We ran PET-OMAD-S (machine-learned potential) on In5SiS4 (I4/m) and found that its elastic stiffness c44 is 22.76 GPa, its Poisson's ratio (Voigt–Reuss–Hill average) is 0.294, its polycrystalline longitudinal elastic wave velocity v$_{l}$ is 4.201 km s⁻¹, its transverse elastic wave velocity in the polycrystal is 2.268 km s⁻¹ and its Debye temperature derived from elastic moduli is 271.1 K.
When CaCuBi (P4/nmm) is calculated with PET-OMat-S (machine-learned potential), the elastic stiffness c44 is 17.82 GPa, the Poisson's ratio (Voigt–Reuss–Hill average) is 0.293, the polycrystalline longitudinal elastic wave velocity v$_{l}$ is 3.207 km s⁻¹, the transverse elastic wave velocity in the polycrystal is 1.734 km s⁻¹ and the Debye temperature derived from elastic moduli is 197.2 K.
We ran DFT-HSE06 on Ta$_{3}$MoCo$_{2}$Cu$_{2}$ (P4mm) and found that its elastic stiffness c44 is 81.90 GPa and its highest spin magnetic moment among all atomic sites is 1.768 μ_B.
We ran DFT-PBEsol on Ni$_{7}$Al (Fm-3m) and found that its elastic stiffness c44 is 142.4 GPa, its highest spin magnetic moment among all atomic sites is 0.475 μ_B, its Poisson's ratio (Voigt–Reuss–Hill average) is 0.303, its polycrystalline longitudinal elastic wave velocity v$_{l}$ is 6.387 km s⁻¹, its transverse elastic wave velocity in the polycrystal is 3.393 km s⁻¹ and its Debye temperature derived from elastic moduli is 512.8 K.